MgV2O6 (Amm2) by r2SCAN -> C11 216 GPa, C12 30.2 GPa, C13 24.3 GPa, C22 137 GPa, C23 51.2 GPa, C33 79.8 GPa
V2CrIr2CuAl2 (P-4m2) by r2SCAN -> C11 362 GPa, C12 85.3 GPa, C13 156 GPa, C33 270 GPa, C44 141 GPa, C66 65.2 GPa
Sc4TiAl3 (P4/mmm) by r2SCAN -> C11 170 GPa, C12 1.5 GPa, C13 66.5 GPa, C33 109 GPa, C44 85.9 GPa, C66 23.9 GPa
Tb(SeO3)Cl (Pnma) by r2SCAN -> C44 19.1 GPa, C55 38.3 GPa, C66 5.6 GPa
SrMn3P2 (C2/m) by r2SCAN -> C46 6.9 GPa
VW2Si6 (C222) by r2SCAN -> C11 440 GPa, C12 80.4 GPa, C13 115 GPa, C22 444 GPa, C23 114 GPa, C33 495 GPa
Ba2BiZnO6 (Fm-3m) by r2SCAN -> C11 144 GPa, C12 91.9 GPa, C44 58.6 GPa
Mg4Rh2PtAu (R-3m) by r2SCAN -> C11 224 GPa, C12 81.2 GPa, C13 69.1 GPa, C33 236 GPa, C44 59.0 GPa, C14 -16.2 GPa
BaSrAuP (F-43m) by r2SCAN+rVV10 -> C11 98.6 GPa, C12 21.5 GPa, C44 19.8 GPa
LaZnInTe3 (Cmcm) by r2SCAN+rVV10 -> C11 57.5 GPa, C12 20.4 GPa, C13 9.6 GPa, C22 31.4 GPa, C23 12.0 GPa, C33 57.3 GPa
CaLaPd2As2 (P-3m1) by r2SCAN -> C11 173 GPa, C12 101 GPa, C13 39.8 GPa, C33 108 GPa, C44 32.5 GPa, C14 -7.8 GPa
Gd4Zr3O12 (P-1) by r2SCAN -> C24 8.5 GPa, C25 -6.5 GPa, C26 -1.5 GPa, C34 15.6 GPa, C35 -3.8 GPa, C36 -4.1 GPa